Simulation summary

| compound | space group | system | theory | remark | result |
|---|---|---|---|---|---|
| alpha-quartz SiO2 | - | B substituting for Si complexed with an interstitial Li atom (B_Si–Li_i), charge -1, spin 1/2, about C1 symmetry, nucleus: Si with 4 O at 1.60 to 1.63 Å, 3.17 Å from the atom with the most spin | HSE | this charge is never the stable one; the isotropic part lacks core polarization | isotropic ²⁹Si hyperfine coupling a -33.3 MHz; axial ²⁹Si hyperfine coupling b (A∥ = a + 2b) -2.39 MHz |
| amorphous In-Ga-Zn oxide (In:Ga:Zn = 1:3:2) | - | O atom (bonded to 1 In and 2 Ga at 1.83 to 2.22 Å), defect-free, quenched sample 8 | LAK on r²SCAN geometries | such values missed their lab check; a learned potential made the glass | quadrupole coupling C_Q of ¹⁷O 4.37 MHz |
| amorphous-phase In2O3 | - | O atom (bonded to 3 In; 3.17 Å from the defect) at interstitial H (charge +1; as a hydroxyl; nearest metals In at 2.6 Å, In at 2.7 Å, In at 3.1 Å, In at 3.3 Å and In at 3.4 Å) | HSE06 on r²SCAN geometries | such values missed their lab check; a learned potential made the glass; includes a lasting rearrangement of the glass; the sign means little, as η is near 1 | quadrupole coupling C_Q of ¹⁷O 4.13 MHz |
| F-substituted H/4H-SiC(000-1) (one H atop each outermost C, 9.2 H per nm² replaced) | - | removal of one surface atom as CF4(g), cell area 0.98 nm² | r²SCAN+rVV10 | not checked against measurements; a rebuilt layer, which a real surface needn't reach; an upper bound; on the hexagonally stacked one of this polytype's two terraces; this coverage is unstable against its neighbours, or a lower structure was missed | removal energy (at the easiest site found, with any ligands taken from the surface) 14.26 eV |
| cubic ordered Ga0.75Al0.25P | P-43m | Au substituting for Ga (Au_Ga), ordered alloy, at the chemical-potential limit that minimizes the defect formation energy, μ_Au = 0 eV and μ_Ga = -0.74 eV referenced to the elements | r²SCAN with HSE06 band edges | the defect may not keep this charge in a larger cell; not checked against measurements | formation energy with Fermi level at valence band top (charge +2) 2.45 eV |
| bare wurtzite ZnO(10-10) | - | reaction N2H4 → NHNH2* + H* (dissociative adsorption), 1.34 nm² cell | transition-state theory on RPBE//r²SCAN+rVV10 | r2SCAN+rVV10 missed its lab check on barriers; a lower path may exist | log10 of the rate constant of crossing the barrier in s⁻¹ (from the adsorbed state, 100 °C) 5.9; log10 of the rate constant of crossing the barrier in s⁻¹ (from the adsorbed state, 200 °C) 7.5; log10 of the rate constant of crossing the barrier in s⁻¹ (from the adsorbed state, 300 °C) 8.5; log10 of the rate constant of crossing the barrier in s⁻¹ (from the adsorbed state, 400 °C) 9.2 |
| hydroxyl-covered (0001) face of alpha-Al2O3 bearing 15.3 bridged OH groups per square nanometre | - | B atom (bonded to 3 O of the surface) of the adsorbed product of the step O-H* + (O)2BCl* → (O)3B* + HCl (earlier: BCl3 binds at O-H and loses Cl as HCl, then the grafted group loses Cl as HCl to another O-H), surface coverage 0.73 nm⁻² | PBEsol ΔSCF on r²SCAN+rVV10 geometries | not checked against measurements; the product may have lower forms | core-level B 1s binding-energy shift (relative to B bonded to 3 Cl in gaseous BCl3) -3.77 eV |
| amorphous gallium zinc oxide with an atomic Ga:Zn ratio of 2:1 | - | Zn atom (bonded to 4 O; 3.58 Å from the defect) at interstitial H (charge -1; as H on metal; nearest metals Zn at 1.6 Å, Ga at 1.9 Å, Ga at 2.9 Å, Ga at 2.9 Å and Ga at 3.0 Å) | r²SCAN | not checked against measurements; a learned potential made the glass; usually not the lowest form at this charge; without the cell's charged background, about 0.2 eV higher per unit of positive charge; with the core hole its sign may differ | initial-state Zn 1s binding-energy shift (relative to its element's mean in the defect-free film) -0.29 eV; initial-state Zn 1s binding-energy shift (relative to the same atom without the defect) -0.18 eV |